Computed values

Sc4Mn2Fe2Si3Ge (Pm), -1.5% biaxial strain in the (010) plane | HSE12 | magnetization M 1.1 μB per atom
R-phase bismuth ferrite, +5.4% shear, axes [0001] and [112̄0] | DFT-PBEsol | magnetization M 0.0 μB per atom; vs experiment: BiFeO3 (perovskite): saturation moment per atom 0.01 μB (in a saturating field, 5 K, weak ferromagnetism of canted antiferromagnet, epitaxial film, SQUID magnetometry)
MnCo5Al6 (Cmmm) | DFT-PBEsol | magnetization M 0.1 μB per atom
La2Fe4AsPN2 (Amm2), spins ferromagnetic | optB88-vdW | magnetization M 0.0 μB per atom
Bi1 Fe2 O8 Sb1 (Immm, No. 71) | DFT (LDA) | magnetization M 0.0 μB per atom
Cu1 Fe1 Se3 (R3̄, No. 148) | rev-vdW-DF2 | magnetization M 0.0 μB per atom
MoO₂ (molybdenum dioxide) (Pa3̄, No. 205), +3.6% shear, axes [001] and [110] | DFT-r2SCAN | magnetization M 0.7 μB per atom
Sr2LuFeO6 (Fm-3m), -2% biaxial strain in the (001) plane | TM (remark: not the ground state) | magnetization M 0.3 μB per atom